## aluminium oxide(11-20) slab (space group R3m, #160), film 7.5 angstroms in thickness
r2SCAN meta-GGA results
ionization potential: 6.95 eV

## InBP₂, (11-20)-cut slab, thickness t ≈ 7 Å (ordered-cell indices), N substitution at the outermost P sites
DFT (PBEsol) results
ionization potential: 4.59 eV

## CdHgTe2 (space group R3m), (11-20) surface, 9.2 Å film
HSE06 hybrid DFT results
ionization potential: 5.51 eV

## β-carborundum(110) slab, d_slab = 9.2 Å, hydrogen termination
r2SCAN meta-GGA results
ionization potential: 5.31 eV

## SnGeS₄ (space group I4₁/a, #88), two-dimensional (2D) nanosheet, 1L
r2SCAN meta-GGA results
ionization potential: 6.06 eV

## calcium dichloride(111) slab (space group Fm-3m, #225), film 7.6 angstroms in thickness
HSE06@PBE results
ionization potential: 8.31 eV

## titania(B) (space group C2/m, #12), (100) face, film 5.9 angstroms in thickness
HSE06 hybrid DFT results
ionization potential: 8.93 eV
measured: TiO2 (phase not stated): ionisation energy 7.3 eV

## aluminium arsenide, (110)-cut slab, ~12 Å thick
DFT (PBEsol) results
ionization potential: 5.20 eV